Computed values

RPBE predicts that LaYNb<sub>2</sub>O<sub>8</sub> in I-4, tetragonal (keeping the LaScNb<sub>2</sub>O<sub>8</sub> lattice) (remark: doubtful) has a harmonic average of the effective mass of holes over crystal directions of 1.921 m_0.
PBE+U gives orthorhombic tridymite (SiO<sub>2</sub>) in C222<sub>1</sub>, orthorhombic (remark: doubtful) a harmonic average of the effective mass of holes over crystal directions of 2.215 m_0.
DFT (LDA) gives W<sub>3</sub>MoSe<sub>8</sub> in P-6m2, hexagonal (uniaxial strain ε = +3% along [11-20]) a harmonic average of the effective mass of holes over crystal directions of 0.871 m_0.
WC gives In<sub>2</sub>ScAlN<sub>4</sub> in Cm, monoclinic (uniaxial strain ε = -1% along [100]) a harmonic average of the effective mass of holes over crystal directions of 1.264 m_0, an elastic strain energy of 0.693 meV per atom and a uniaxial stress (+ tensile, − compressive) of -1.610 GPa.
DFT-PBEsol gives CdZn<sub>3</sub>S<sub>4</sub> in P3m1, trigonal a harmonic average of the effective mass of holes over crystal directions of 0.544 m_0.
PBE+D3(BJ) gives a sheet of Sb<sub>2</sub>SSeI<sub>2</sub> (both in-plane lattice constants changed by +1.5%) (remark: doubtful) a harmonic average of the effective mass of holes over crystal directions of 2.674 m_0.
DFT-r2SCAN gives YPaO<sub>4</sub> in I4<sub>1</sub>/amd, tetragonal ((001) plane strained biaxially by +4.5%, remaining dimensions unchanged) a harmonic average of the effective mass of holes over crystal directions of 1.140 m_0, an elastic strain energy of 74.59 meV per atom and a half-trace of the in-plane stress tensor (compression negative) of 18.75 GPa.
PBEsol+D3(BJ) gives CuGaCl<sub>4</sub> in P2/m, monoclinic (remark: doubtful) a harmonic average of the effective mass of holes over crystal directions of 4.843 m_0.
DFT (LDA) predicts that Cd<sub>2</sub>GeSiO<sub>6</sub> in R3, rhombohedral (remark: doubtful) has a harmonic average of the effective mass of holes over crystal directions of 2.167 m_0.
rev-vdW-DF2 gives InPO<sub>3</sub> in R3m, rhombohedral a harmonic average of the effective mass of holes over crystal directions of 0.956 m_0, a polycrystalline shear modulus in the Voigt-Reuss-Hill approximation of 29.11 GPa, a Hill-averaged Young's modulus of 78.51 GPa, a second-order elastic constant C<sub>11</sub> of 145.6 GPa, a second-order elastic constant C<sub>12</sub> of 41.60 GPa and a second-order elastic constant C<sub>13</sub> of 54.97 GPa.
DFT (LDA) gives CdSnF<sub>4</sub> in R-3m, rhombohedral (remark: doubtful) a harmonic average of the effective mass of holes over crystal directions of 2.937 m_0.
DFT-PBEsol gives Cd<sub>3</sub>TeO<sub>6</sub> in P2<sub>1</sub>/c, monoclinic (ε<sub>biax</sub> = -3% in the (010) plane) a harmonic average of the effective mass of holes over crystal directions of 1.421 m_0, an elastic strain energy of 14.93 meV per atom and a half-trace of the in-plane stress tensor (compression negative) of -6.301 GPa.
LDA+U predicts that Bi<sub>2</sub>FeAlO<sub>6</sub> in R-3, rhombohedral (ε<sub>biax</sub> = -1% in the (0001) plane) has a harmonic average of the effective mass of holes over crystal directions of 1.221 m_0, a max. atomic spin moment m<sub>s</sub> of 4.188 μ_B, an elastic strain energy of 2.633 meV per atom and a half-trace of the in-plane stress tensor (compression negative) of -3.917 GPa.
r2SCAN+rVV10 gives Hf<sub>4</sub>S<sub>7</sub>Se in P3m1, trigonal (ε<sub>biax</sub> = -2.25% in the (0001) plane) a harmonic average of the effective mass of holes over crystal directions of 0.339 m_0, an elastic strain energy of 13.57 meV per atom and a half-trace of the in-plane stress tensor (compression negative) of -4.304 GPa.
vdW-DF-cx predicts that CdZnW<sub>2</sub>O<sub>8</sub> in P2, monoclinic ((001) plane strained biaxially by -3%, remaining dimensions unchanged) (remark: doubtful) has a harmonic average of the effective mass of holes over crystal directions of 1.034 m_0.
DFT-r2SCAN gives Zn<sub>4</sub>S<sub>3</sub>Se in Pm, monoclinic (uniaxial strain ε = +0.75% along [001]) a harmonic average of the effective mass of holes over crystal directions of 0.442 m_0, an elastic strain energy of 0.290 meV per atom and a uniaxial stress (+ tensile, − compressive) of 0.674 GPa.